First-principles data

CdIn2SnBr6 (space group P4mm) | r²SCAN+rVV10 | energy separation between the two highest valence bands 1.49 eV
MgMoO$_4$·H$_2$O (space group P-1) | r2SCAN | energy separation between the two highest valence bands 0.00 eV